DFT results

Formula	Space group	Case	Method	Substitution energy E_sub [eV]
α-RbN3	#140	Na_Rb defect, site fraction 1/8	BEEF-vdW	0.76